{"formula": "As4Ir4Se3Te", "sg": "R3, No. 146", "xc": "TPSS", "hole conductivity effective mass (directional harmonic mean) [m_0]": 0.453}
{"formula": "Cs2ZnF4", "sg": "I4/mmm", "xc": "hybrid DFT (HSE06)", "remark": "doubtful", "hole conductivity effective mass (directional harmonic mean) [m_0]": 4.729}
{"formula": "Ca2O8Pb3", "sg": "C2/m, No. 12", "xc": "DFT (PBEsol)", "remark": "doubtful", "hole conductivity effective mass (directional harmonic mean) [m_0]": 5.037}
{"formula": "Al4TiO8", "sg": "C2/m", "xc": "DFT (PBEsol)", "hole conductivity effective mass (directional harmonic mean) [m_0]": 3.727}
{"formula": "Br6CsI", "sg": "R-3m, No. 166", "xc": "DFT (PBEsol)", "hole conductivity effective mass (directional harmonic mean) [m_0]": 1.454, "arithmetic mean of the Voigt and Reuss shear moduli [GPa]": 4.38, "polycrystalline Young's modulus (Hill) [GPa]": 11.46, "elastic constant C11 [GPa]": 13.89, "elastic constant C12 [GPa]": 6.27}
{"formula": "NaTaF6", "sg": "Fm-3m", "xc": "SCAN", "remark": "doubtful", "hole conductivity effective mass (directional harmonic mean) [m_0]": 5.234}
{"formula": "I6Rb3Y", "sg": "R-3, No. 148", "xc": "DFT (PBEsol)", "hole conductivity effective mass (directional harmonic mean) [m_0]": 0.918, "arithmetic mean of the Voigt and Reuss shear moduli [GPa]": 2.99, "polycrystalline Young's modulus (Hill) [GPa]": 8.12, "elastic constant C11 [GPa]": 16.85, "elastic constant C12 [GPa]": 9.78}
{"formula": "SnMg3SeTe3", "sg": "Pmm2", "xc": "AM05", "hole conductivity effective mass (directional harmonic mean) [m_0]": 0.726}